Relaxed structures from a DFT study of CHCHCCHCHCHC adsorbed on Rh(100)

They can include metastable forms and reference structures, such as a clean host or a free molecule. Learned potentials proposed many of the starting structures, and made any amorphous part.

A slab (C7H5Rh80), relaxed in rev-vdW-DF2 with the first 48 atoms held:
92
Lattice="10.7803 0 0 0 10.7803 0 0 0 25" pbc="T T F"
Rh 0 0 6
Rh 2.695 0 6
Rh 5.39 0 6
Rh 8.085 0 6
Rh 0 2.695 6
Rh 2.695 2.695 6
Rh 5.39 2.695 6
Rh 8.085 2.695 6
Rh 0 5.39 6
Rh 2.695 5.39 6
Rh 5.39 5.39 6
Rh 8.085 5.39 6
Rh 0 8.085 6
Rh 2.695 8.085 6
Rh 5.39 8.085 6
Rh 8.085 8.085 6
Rh 1.347 1.347 7.906
Rh 4.043 1.347 7.906
Rh 6.738 1.347 7.906
Rh 9.433 1.347 7.906
Rh 1.347 4.043 7.906
Rh 4.043 4.043 7.906
Rh 6.738 4.043 7.906
Rh 9.433 4.043 7.906
Rh 1.347 6.738 7.906
Rh 4.043 6.738 7.906
Rh 6.738 6.738 7.906
Rh 9.433 6.738 7.906
Rh 1.347 9.433 7.906
Rh 4.043 9.433 7.906
Rh 6.738 9.433 7.906
Rh 9.433 9.433 7.906
Rh 0 0 9.811
Rh 2.695 0 9.811
Rh 5.39 0 9.811
Rh 8.085 0 9.811
Rh 0 2.695 9.811
Rh 2.695 2.695 9.811
Rh 5.39 2.695 9.811
Rh 8.085 2.695 9.811
Rh 0 5.39 9.811
Rh 2.695 5.39 9.811
Rh 5.39 5.39 9.811
Rh 8.085 5.39 9.811
Rh 0 8.085 9.811
Rh 2.695 8.085 9.811
Rh 5.39 8.085 9.811
Rh 8.085 8.085 9.811
Rh 1.359 1.344 11.717
Rh 9.438 1.325 11.717
Rh 1.355 4.044 11.729
Rh 6.733 4.034 11.723
Rh 9.439 4.027 11.692
Rh 1.328 6.736 11.741
Rh 4.024 6.747 11.719
Rh 6.734 6.742 11.714
Rh 9.428 6.737 11.733
Rh 1.342 9.421 11.735
Rh 4.037 9.446 11.725
Rh 6.735 9.432 11.738
Rh 9.43 9.416 11.734
Rh 4.064 1.369 11.75
Rh 6.749 1.356 11.756
Rh 4.055 4.052 11.757
Rh 2.666 5.4 13.549
Rh 8.1 10.732 13.542
Rh 0.007 10.77 13.545
Rh 2.699 0.006 13.551
Rh 5.388 0.018 13.557
Rh 0.042 2.686 13.575
Rh 2.699 2.691 13.555
Rh 5.308 5.417 13.595
Rh 8.128 5.372 13.637
Rh 10.758 5.354 13.649
Rh 2.686 8.092 13.55
Rh 5.364 8.107 13.606
Rh 10.756 8.081 13.563
Rh 8.122 2.573 13.68
Rh 5.435 2.739 13.669
Rh 8.037 8.033 13.673
C 9.407 4.112 14.591
C 6.731 5.164 15.061
C 6.665 7.687 15.153
C 8.955 3.202 15.599
C 6.447 3.821 15.552
C 6.181 6.386 15.559
C 7.552 2.915 15.792
H 6.613 8.48 15.916
H 9.67 2.584 16.155
H 5.581 3.694 16.22
H 7.326 2.031 16.395
H 5.494 6.346 16.419

A slab (C7H5Rh80), relaxed in rev-vdW-DF2 with the first 48 atoms held:
92
Lattice="10.7803 0 0 0 10.7803 0 0 0 25" pbc="T T F"
Rh 0 0 6
Rh 2.695 0 6
Rh 5.39 0 6
Rh 8.085 0 6
Rh 0 2.695 6
Rh 2.695 2.695 6
Rh 5.39 2.695 6
Rh 8.085 2.695 6
Rh 0 5.39 6
Rh 2.695 5.39 6
Rh 5.39 5.39 6
Rh 8.085 5.39 6
Rh 0 8.085 6
Rh 2.695 8.085 6
Rh 5.39 8.085 6
Rh 8.085 8.085 6
Rh 1.347 1.347 7.906
Rh 4.043 1.347 7.906
Rh 6.738 1.347 7.906
Rh 9.433 1.347 7.906
Rh 1.347 4.043 7.906
Rh 4.043 4.043 7.906
Rh 6.738 4.043 7.906
Rh 9.433 4.043 7.906
Rh 1.347 6.738 7.906
Rh 4.043 6.738 7.906
Rh 6.738 6.738 7.906
Rh 9.433 6.738 7.906
Rh 1.347 9.433 7.906
Rh 4.043 9.433 7.906
Rh 6.738 9.433 7.906
Rh 9.433 9.433 7.906
Rh 0 0 9.811
Rh 2.695 0 9.811
Rh 5.39 0 9.811
Rh 8.085 0 9.811
Rh 0 2.695 9.811
Rh 2.695 2.695 9.811
Rh 5.39 2.695 9.811
Rh 8.085 2.695 9.811
Rh 0 5.39 9.811
Rh 2.695 5.39 9.811
Rh 5.39 5.39 9.811
Rh 8.085 5.39 9.811
Rh 0 8.085 9.811
Rh 2.695 8.085 9.811
Rh 5.39 8.085 9.811
Rh 8.085 8.085 9.811
Rh 4.052 1.366 11.719
Rh 6.751 1.353 11.725
Rh 1.349 4.036 11.729
Rh 6.726 4.048 11.735
Rh 9.43 4.032 11.717
Rh 4.041 4.062 11.741
Rh 1.333 6.732 11.692
Rh 4.042 6.743 11.732
Rh 6.721 6.74 11.734
Rh 9.41 6.732 11.717
Rh 1.339 9.437 11.723
Rh 4.048 9.436 11.714
Rh 6.737 9.435 11.738
Rh 1.357 1.335 11.757
Rh 9.454 1.326 11.75
Rh 9.442 9.422 11.755
Rh 2.705 2.725 13.549
Rh 8.075 5.383 13.545
Rh 8.038 8.071 13.542
Rh 5.413 0.027 13.606
Rh 8.104 0.003 13.557
Rh 2.722 0.082 13.595
Rh 5.397 2.704 13.55
Rh 8.091 2.691 13.55
Rh 10.777 2.692 13.556
Rh 10.771 5.349 13.575
Rh 2.658 5.413 13.649
Rh 5.386 5.415 13.563
Rh 2.679 8.043 13.638
Rh 10.659 8.049 13.681
Rh 5.339 8.133 13.672
Rh 0.045 10.736 13.668
C 1.417 6.765 14.592
C 2.476 9.441 15.062
C 4.999 9.505 15.153
C 0.509 7.22 15.599
C 1.134 9.727 15.552
C 3.699 9.99 15.56
C 0.225 8.624 15.791
H 5.795 9.555 15.914
H 10.67 6.507 16.158
H 1.009 10.593 16.22
H 10.122 8.852 16.394
H 3.658 10.678 16.419

A slab (C7H5Rh80), relaxed in rev-vdW-DF2 with the first 48 atoms held:
92
Lattice="10.7803 0 0 0 10.7803 0 0 0 25" pbc="T T F"
Rh 0 0 6
Rh 2.695 0 6
Rh 5.39 0 6
Rh 8.085 0 6
Rh 0 2.695 6
Rh 2.695 2.695 6
Rh 5.39 2.695 6
Rh 8.085 2.695 6
Rh 0 5.39 6
Rh 2.695 5.39 6
Rh 5.39 5.39 6
Rh 8.085 5.39 6
Rh 0 8.085 6
Rh 2.695 8.085 6
Rh 5.39 8.085 6
Rh 8.085 8.085 6
Rh 1.347 1.347 7.906
Rh 4.043 1.347 7.906
Rh 6.738 1.347 7.906
Rh 9.433 1.347 7.906
Rh 1.347 4.043 7.906
Rh 4.043 4.043 7.906
Rh 6.738 4.043 7.906
Rh 9.433 4.043 7.906
Rh 1.347 6.738 7.906
Rh 4.043 6.738 7.906
Rh 6.738 6.738 7.906
Rh 9.433 6.738 7.906
Rh 1.347 9.433 7.906
Rh 4.043 9.433 7.906
Rh 6.738 9.433 7.906
Rh 9.433 9.433 7.906
Rh 0 0 9.811
Rh 2.695 0 9.811
Rh 5.39 0 9.811
Rh 8.085 0 9.811
Rh 0 2.695 9.811
Rh 2.695 2.695 9.811
Rh 5.39 2.695 9.811
Rh 8.085 2.695 9.811
Rh 0 5.39 9.811
Rh 2.695 5.39 9.811
Rh 5.39 5.39 9.811
Rh 8.085 5.39 9.811
Rh 0 8.085 9.811
Rh 2.695 8.085 9.811
Rh 5.39 8.085 9.811
Rh 8.085 8.085 9.811
Rh 4.042 1.339 11.722
Rh 6.735 1.33 11.722
Rh 9.424 1.331 11.732
Rh 1.344 1.352 11.721
Rh 1.362 4.048 11.726
Rh 4.061 4.042 11.741
Rh 6.733 4.038 11.748
Rh 9.425 4.038 11.732
Rh 1.353 6.742 11.719
Rh 4.056 6.731 11.71
Rh 6.757 6.734 11.746
Rh 9.431 6.742 11.737
Rh 1.344 9.442 11.707
Rh 4.043 9.426 11.723
Rh 6.73 9.423 11.727
Rh 9.431 9.424 11.735
Rh 0.014 0.009 13.54
Rh 2.684 0.005 13.542
Rh 5.39 2.641 13.542
Rh 0.001 2.694 13.548
Rh 2.689 2.686 13.546
Rh 0.011 5.38 13.542
Rh 0.049 8.083 13.535
Rh 5.366 10.772 13.545
Rh 8.09 2.652 13.554
Rh 8.137 5.345 13.575
Rh 2.686 5.384 13.607
Rh 2.678 8.113 13.629
Rh 5.422 5.264 13.717
Rh 8.212 8.023 13.714
Rh 5.364 8.097 13.718
Rh 8.035 10.767 13.65
C 3.939 7.008 14.626
C 6.683 7.568 15.13
C 8.172 9.623 15.269
C 6.615 6.153 15.522
C 4.092 5.966 15.569
C 7.627 8.426 15.796
C 5.409 5.451 15.854
H 9.003 10.022 15.877
H 7.524 5.722 15.976
H 3.237 5.545 16.116
H 5.491 4.549 16.466
H 8.135 8.007 16.68

A slab (C7H5Rh80), relaxed in rev-vdW-DF2 with the first 48 atoms held:
92
Lattice="10.7803 0 0 0 10.7803 0 0 0 25" pbc="T T F"
Rh 0 0 6
Rh 2.695 0 6
Rh 5.39 0 6
Rh 8.085 0 6
Rh 0 2.695 6
Rh 2.695 2.695 6
Rh 5.39 2.695 6
Rh 8.085 2.695 6
Rh 0 5.39 6
Rh 2.695 5.39 6
Rh 5.39 5.39 6
Rh 8.085 5.39 6
Rh 0 8.085 6
Rh 2.695 8.085 6
Rh 5.39 8.085 6
Rh 8.085 8.085 6
Rh 1.347 1.347 7.906
Rh 4.043 1.347 7.906
Rh 6.738 1.347 7.906
Rh 9.433 1.347 7.906
Rh 1.347 4.043 7.906
Rh 4.043 4.043 7.906
Rh 6.738 4.043 7.906
Rh 9.433 4.043 7.906
Rh 1.347 6.738 7.906
Rh 4.043 6.738 7.906
Rh 6.738 6.738 7.906
Rh 9.433 6.738 7.906
Rh 1.347 9.433 7.906
Rh 4.043 9.433 7.906
Rh 6.738 9.433 7.906
Rh 9.433 9.433 7.906
Rh 0 0 9.811
Rh 2.695 0 9.811
Rh 5.39 0 9.811
Rh 8.085 0 9.811
Rh 0 2.695 9.811
Rh 2.695 2.695 9.811
Rh 5.39 2.695 9.811
Rh 8.085 2.695 9.811
Rh 0 5.39 9.811
Rh 2.695 5.39 9.811
Rh 5.39 5.39 9.811
Rh 8.085 5.39 9.811
Rh 0 8.085 9.811
Rh 2.695 8.085 9.811
Rh 5.39 8.085 9.811
Rh 8.085 8.085 9.811
Rh 4.039 1.336 11.717
Rh 6.739 1.34 11.729
Rh 1.335 1.353 11.735
Rh 9.431 1.367 11.741
Rh 1.329 4.045 11.735
Rh 4.019 4.037 11.716
Rh 6.722 4.036 11.692
Rh 9.432 4.048 11.733
Rh 1.346 6.74 11.738
Rh 6.729 6.742 11.723
Rh 9.437 6.741 11.714
Rh 1.361 9.439 11.724
Rh 9.442 9.451 11.719
Rh 4.051 6.726 11.756
Rh 4.064 9.411 11.75
Rh 6.747 9.419 11.757
Rh 8.095 0.029 13.549
Rh 2.684 2.688 13.545
Rh 2.646 5.376 13.543
Rh 0.006 0.009 13.55
Rh 5.379 2.653 13.574
Rh 8.048 2.716 13.649
Rh 10.775 2.72 13.564
Rh 8.066 5.347 13.638
Rh 0.022 8.113 13.605
Rh 2.713 8.087 13.557
Rh 8.111 8.166 13.596
Rh 2.701 10.776 13.551
Rh 5.386 10.776 13.555
Rh 5.267 5.353 13.68
Rh 10.726 5.439 13.674
Rh 5.433 8.04 13.668
C 6.808 4.066 14.591
C 7.852 6.744 15.061
C 10.376 6.814 15.153
C 5.895 4.514 15.597
C 6.509 7.024 15.553
C 9.074 7.296 15.558
C 5.606 5.917 15.792
H 0.389 6.867 15.915
H 5.278 3.798 16.153
H 6.38 7.888 16.221
H 4.721 6.14 16.395
H 9.033 7.984 16.418

A slab (C7H5Rh80), relaxed in rev-vdW-DF2 with the first 48 atoms held:
92
Lattice="10.7803 0 0 0 10.7803 0 0 0 25" pbc="T T F"
Rh 0 0 6
Rh 2.695 0 6
Rh 5.39 0 6
Rh 8.085 0 6
Rh 0 2.695 6
Rh 2.695 2.695 6
Rh 5.39 2.695 6
Rh 8.085 2.695 6
Rh 0 5.39 6
Rh 2.695 5.39 6
Rh 5.39 5.39 6
Rh 8.085 5.39 6
Rh 0 8.085 6
Rh 2.695 8.085 6
Rh 5.39 8.085 6
Rh 8.085 8.085 6
Rh 1.347 1.347 7.906
Rh 4.043 1.347 7.906
Rh 6.738 1.347 7.906
Rh 9.433 1.347 7.906
Rh 1.347 4.043 7.906
Rh 4.043 4.043 7.906
Rh 6.738 4.043 7.906
Rh 9.433 4.043 7.906
Rh 1.347 6.738 7.906
Rh 4.043 6.738 7.906
Rh 6.738 6.738 7.906
Rh 9.433 6.738 7.906
Rh 1.347 9.433 7.906
Rh 4.043 9.433 7.906
Rh 6.738 9.433 7.906
Rh 9.433 9.433 7.906
Rh 0 0 9.811
Rh 2.695 0 9.811
Rh 5.39 0 9.811
Rh 8.085 0 9.811
Rh 0 2.695 9.811
Rh 2.695 2.695 9.811
Rh 5.39 2.695 9.811
Rh 8.085 2.695 9.811
Rh 0 5.39 9.811
Rh 2.695 5.39 9.811
Rh 5.39 5.39 9.811
Rh 8.085 5.39 9.811
Rh 0 8.085 9.811
Rh 2.695 8.085 9.811
Rh 5.39 8.085 9.811
Rh 8.085 8.085 9.811
Rh 1.326 1.334 11.722
Rh 4.063 1.335 11.721
Rh 6.746 1.353 11.733
Rh 9.437 1.369 11.749
Rh 1.333 4.033 11.712
Rh 4.048 4.044 11.71
Rh 6.736 4.044 11.744
Rh 1.356 6.722 11.717
Rh 4.043 6.742 11.726
Rh 6.729 6.747 11.727
Rh 9.424 6.744 11.719
Rh 1.349 9.427 11.73
Rh 4.041 9.427 11.742
Rh 6.725 9.436 11.737
Rh 9.43 9.443 11.718
Rh 9.441 4.056 11.762
Rh 2.69 2.631 13.515
Rh 8.057 5.41 13.537
Rh 8.079 8.095 13.545
Rh 2.697 10.772 13.541
Rh 5.393 0.018 13.557
Rh 8.088 0.006 13.552
Rh 10.773 0.003 13.551
Rh 8.084 2.692 13.566
Rh 5.384 5.388 13.623
Rh 2.66 8.072 13.647
Rh 5.385 8.083 13.558
Rh 10.775 8.124 13.578
Rh 0.044 2.739 13.67
Rh 5.358 2.724 13.664
Rh 2.718 5.412 13.72
Rh 10.673 5.425 13.699
C 1.427 6.707 14.588
C 2.424 3.825 15.056
C 4.94 4.078 15.154
C 1.049 3.696 15.531
C 3.601 4.409 15.61
C 0.543 6.253 15.621
C 0.228 4.858 15.818
H 5.729 4.164 15.921
H 0.838 2.818 16.16
H 10.719 6.974 16.187
H 10.121 4.664 16.428
H 3.507 5.005 16.531
